Calculated properties

α-quartz GeO2 (space group P3_121), defect pair of a vacancy on the oxygen sublattice and a vacancy on the oxygen sublattice, charge +1, spin 1/2, about C1 symmetry, nucleus: Ge with 4 O at 1.70 to 1.92 Å, part of the defect, 4.74 Å from the atom with the most spin
functional: r2SCAN on HSE06 geometries
remark: this charge is never the stable one
germanium-73 quadrupole coupling constant (QCC): -60.8 MHz
net unpaired spin inside the atomic Voronoi polyhedron: 0.001 electrons